Within PBE0-D3(BJ) on r²SCAN+rVV10 geometries, the reaction Si-Si + HF → Si-F + H-Si of one molecule with one Si-Si bond in SiN:H (Si-rich, amorphous, H content 13 at.%, model Si52N56H16) (at one 2.56 Å bond picked for a low transition state, with the attacked Si bonded to 1 H, 2 N and 1 Si, and the leaving Si to 1 N and 3 Si at angles of 89°, 118° and 126° to the bond) (remark: the glass is a bond-switching model; the highest of 4 saddles; a higher saddle may lie on the way) is found to have a calculated zone-centre energy gap of the cell at the reaction's saddle point of 4.00 eV.
The reaction B-C + HF → B-F + H-C of one molecule with one B-C bond in H-containing amorphous SiBCN (8 at.% H, simulated as Si28B24N54C8H10) (one reaction site chosen for its low-lying saddle point, scissile bond 1.59 Å, target B with a first shell of 2 N and 1 C, leaving C with 3 B and 1 Si at 99°, 116° and 126° to the scissile bond) was studied in PBE0-D3(BJ) on r²SCAN+rVV10 geometries (remark: the glass is a bond-switching model; this glass's gap and easiest reactions may be those of defects), where its calculated HOMO–LUMO gap at Γ of the initial molecule-free cell equals 4.09 eV, its calculated reactant-state energy gap of the cell at the Gamma point (molecule alongside) equals 4.12 eV, its calculated zone-centre energy gap of the cell at the reaction's saddle point equals 4.17 eV and its calculated zone-center band gap of the reacted supercell equals 4.06 eV.
Within PBE0-D3(BJ) on r²SCAN+rVV10 geometries, the reaction Ga-O + H2 → Ga-H + H-O of one molecule with one Ga-O bond in amorphous InGaZnO4 (at one 2.01 Å bond picked as typical, with the attacked Ga bonded to 5 O, and the leaving O to 2 Ga and 2 Zn at angles of 89°, 106° and 126° to the bond) (remark: a learned potential made the glass) is found to have a calculated HOMO–LUMO gap at Γ of the initial molecule-free cell of 3.42 eV and a calculated reactant-state energy gap of the cell at the Gamma point (molecule alongside) of 3.46 eV.
The reaction Si-CH3 + H2S → Si-SH + CH4 of one molecule with one Si-CH3 bond in organosilicate glass (SiCOH) with two methyl groups to three Si (modelled as Si27C18O45H54) (at one 1.84 Å bond picked as typical, with the attacked Si bonded to 3 O and 1 C, and the leaving C to 3 H and 1 Si at angles of 111°, 111° and 111° to the bond) was studied in PBE0-D3(BJ) on r²SCAN+rVV10 geometries (remark: the glass is a bond-switching model), where its calculated HOMO–LUMO gap at Γ of the initial molecule-free cell equals 7.88 eV, its calculated reactant-state energy gap of the cell at the Gamma point (molecule alongside) equals 6.64 eV, its calculated zone-centre energy gap of the cell at the reaction's saddle point equals 6.02 eV and its calculated zone-center band gap of the reacted supercell equals 6.97 eV.
The reaction Si-Si + H2O → Si-OH + H-Si of one molecule with one Si-Si bond in a-Si:H with C_H = 10 at.% (simulation cell: H12Si108) (one typical bond, r = 2.34 Å, CN = 4 for the attacked Si and 4 for the leaving Si, all neighbors Si, leaving-atom angles to the bond 106°/106°/109°) was studied in PBE0-D3(BJ) on r²SCAN+rVV10 geometries (remark: a learned potential made the glass; the highest of 2 saddles; a higher saddle may lie on the way), where its calculated zone-centre energy gap of the cell at the reaction's saddle point equals 2.17 eV.
The reaction Si-N + H2 → Si-H + H-N of one molecule with one Si-N bond in amorphous SiOCN with 11% H (modelled as Si40O40N18C10H14) (at one 1.74 Å bond picked for a low transition state, with the attacked Si bonded to 1 O, 1 N and 2 C, and the leaving N to 1 H and 2 Si at angles of 113° and 121° to the bond) was studied in r²SCAN+rVV10 (remark: the glass is a bond-switching model; the highest of 2 saddles), where its calculated zone-centre energy gap of the cell at the reaction's saddle point equals 4.59 eV.
The reaction Si-CH3 + HF → Si-F + CH4 of one molecule with one Si-CH3 bond in hydrogenated amorphous silicon carbonitride (SiCN:H) with 39% H (modelled as Si36N22C28H54) (at one 1.85 Å bond picked for a low product, with the attacked Si bonded to 2 N and 2 C, and the leaving C to 3 H and 1 Si at angles of 108°, 110° and 114° to the bond) was studied in PBE0-D3(BJ) on r²SCAN+rVV10 geometries (remark: the glass is a bond-switching model; the highest of 2 saddles), where its calculated zone-centre energy gap of the cell at the reaction's saddle point equals 5.48 eV.
The reaction Si-O + HCl → Si-Cl + H-O of one molecule with one Si-O bond in hydrogen-free a-SiOC containing 9 at.% carbon (Si42C10O64 cell) (attack on Si bonded to 3 O and 1 C, cleaving one typical 1.67 Å bond to O that bridges 2 Si at 131°) was studied in PBE0-D3(BJ) on r²SCAN+rVV10 geometries (remark: the glass is a bond-switching model), where its calculated HOMO–LUMO gap at Γ of the initial molecule-free cell equals 6.71 eV, its calculated reactant-state energy gap of the cell at the Gamma point (molecule alongside) equals 6.78 eV, its calculated zone-centre energy gap of the cell at the reaction's saddle point equals 6.21 eV and its calculated zone-center band gap of the reacted supercell equals 6.70 eV.
Within PBE0-D3(BJ) on r²SCAN+rVV10 geometries, the reaction Al-O + HF → Al-F + H-O of one molecule with one Al-O bond in Zr2Al2O7 in non-crystalline form (at one typical 1.78 Å bond of the attacked AlO5 unit, leaving O shared by 2 Al and 1 Zr, its other bonds at 95° and 136° to this one) (remark: a learned potential made the glass) is found to have a calculated HOMO–LUMO gap at Γ of the initial molecule-free cell of 6.10 eV.
Within PBE0-D3(BJ) on r²SCAN+rVV10 geometries, the reaction Si-O + HBr → Si-Br + H-O of one molecule with one Si-O bond in amorphous SiO2 (at one 1.64 Å bond picked for a low transition state, with the attacked Si bonded to 4 O, and the leaving O to 2 Si at an angle of 128° to the bond) (remark: a learned potential made the glass) is found to have a calculated HOMO–LUMO gap at Γ of the initial molecule-free cell of 8.24 eV, a calculated reactant-state energy gap of the cell at the Gamma point (molecule alongside) of 7.01 eV, a calculated zone-centre energy gap of the cell at the reaction's saddle point of 6.33 eV and a calculated zone-center band gap of the reacted supercell of 7.20 eV.
Within PBE0-D3(BJ) on r²SCAN+rVV10 geometries, the reaction Si-CH3 + NH3 → Si-NH2 + CH4 of one molecule with one Si-CH3 bond in OSG (SiCOH) with one methyl group per Si atom (modeled as Si22C22O33H66) (at one 1.84 Å Si–C linkage selected for a low-energy final state, target Si bonded to 3 O and 1 C, leaving C to 3 H and 1 Si, with Si–C–X angles of 110°, 112° and 112°) (remark: the glass is a bond-switching model) is found to have a calculated HOMO–LUMO gap at Γ of the initial molecule-free cell of 7.66 eV, a calculated reactant-state energy gap of the cell at the Gamma point (molecule alongside) of 7.17 eV, a calculated zone-centre energy gap of the cell at the reaction's saddle point of 5.86 eV and a calculated zone-center band gap of the reacted supercell of 7.10 eV.
The reaction Hf-O + HF → Hf-F + H-O of one molecule with one Hf-O bond in amorphous Hf2Si2O5N2 (at one 2.04 Å bond picked for a low transition state, with the attacked Hf bonded to 2 N and 3 O, and the leaving O to 3 Hf at angles of 100° and 143° to the bond) was studied in PBE0-D3(BJ) on r²SCAN+rVV10 geometries (remark: a learned potential made the glass; the attacked bond doesn't fully break), where its calculated zone-centre energy gap of the cell at the reaction's saddle point equals 4.82 eV and its calculated zone-center band gap of the reacted supercell equals 4.74 eV.